Computed values

1. Ba2Ag3In intermetallic (Cm, no. 8): SG4 energy of formation -0.3 eV per atom